We ran r2SCAN on the (010) surface of Cu2ZnGeSe2S2 (Fmm2) (ending in Cu2Se2 over ZnGeS2) and found that its work function φ is 5.52 eV. We ran r2SCAN on a (011)-oriented surface of Al₂Ba₃Ge₂ (Immm, orthorhombic) (Ba termination above Ba and Ge) and found that its work function φ is 2.48 eV. When a (112)-oriented surface of In₄AgPd₃Ba₂ (P4̄m2, tetragonal) (PdIn termination above Ba₂PdAgIn₂) is calculated with r2SCAN, the work function φ is 3.37 eV. We ran r2SCAN on a (011̄2)-oriented surface of NiFeP₂O₈ (R3, rhombohedral) (2 O termination above O) and found that its work function φ is 7.95 eV. We ran r2SCAN on a (110)-oriented surface of FeNb₄Ta₅ (P4/mmm, tetragonal) (FeNb4Ta5 termination above FeNb4Ta5) and found that its work function φ is 4.61 eV. We ran r2SCAN on a (001)-oriented surface of MnSr₃N₄ (P1, triclinic) (half a plane of Sr termination above Sr and Sr) and found that its work function φ is 2.81 eV. When the (10-14) surface of La2PtAl6Si4 (R-3m) (ending in Si over LaAl2) is calculated with r2SCAN, the work function φ is 3.90 eV. When the (001) surface of CaIr2ZnSi (P4/nmm) (ending in Ca over Ir) is calculated with r2SCAN, the work function φ is 2.95 eV. We ran r2SCAN on a (110)-oriented surface of AgCu₇ (Cmmm, orthorhombic) (Ag termination above Cu) and found that its work function φ is 4.04 eV. We ran r2SCAN on a (111)-oriented surface of full-Heusler SnPd₂Sc (Pd termination above Sn) and found that its work function φ is 4.18 eV. When the (001) surface of Zr4NiP (P4/mcc) (ending in 4 Zr over NiP) is calculated with r2SCAN, the work function φ is 3.88 eV. We ran r2SCAN on the (102) surface of Bi2Cu2O2TeSe (P4mm) (ending in Cu over O and Se) and found that its work function φ is 3.95 eV. We ran r2SCAN on a (110)-oriented surface of ordered W₀.₂₅Mo₀.₇₅ (Cmcm, orthorhombic) (2 Mo termination above WMo) and found that its work function φ is 4.10 eV. When a (101̄1)-oriented surface of Hg₂Ca (P6/mmm, hexagonal) (Hg termination above Ca) is calculated with r2SCAN, the work function φ is 3.32 eV. We ran r2SCAN on a (101)-oriented surface of Ag₂SmSi₂ (I4/mmm, tetragonal) (Ag termination above Si) and found that its work function φ is 4.57 eV. When a (110)-oriented surface of L12 Rh₃Zr (ZrRh termination above 2 Rh) is calculated with r2SCAN, the work function φ is 3.83 eV. We ran r2SCAN on the (100) surface of Ti6Rh7Al16 (Fm-3m) (ending in 4 Al over Ti) and found that its work function φ is 4.20 eV. When a (110)-oriented surface of CoFe₃ (P4/mmm, tetragonal) (half a plane of FeCo termination above 2 Fe) is calculated with r2SCAN, the work function φ is 3.92 eV. When the (0001) surface of BaAuP (P63/mmc) (ending in half a plane of AuP over Ba) is calculated with r²SCAN+rVV10, the work function φ is 4.67 eV. We ran r2SCAN on a (001)-oriented surface of Pd₂EuSi₂ (I4/mmm, tetragonal) (half a plane of Eu termination above Si) and found that its work function φ is 2.31 eV. When the (100) surface of Fe5Al6 (Immm) (ending in Fe5Al6 over Fe5Al6) is calculated with r2SCAN, the work function φ is 4.47 eV. When a (001)-oriented surface of Pt₂FeTi (I4/mmm, tetragonal) (half a plane of Pt termination above TiFe) is calculated with r2SCAN, the work function φ is 4.50 eV. We ran r2SCAN on a (101̄2)-oriented surface of Zr₂N₂Se (P6₃/mmc, hexagonal) (Zr termination above N) and found that its work function φ is 3.91 eV. When a (110)-oriented surface of ZnTm (Pm3̄m, cubic) (ZnTm termination above ZnTm) is calculated with r2SCAN, the work function φ is 3.76 eV.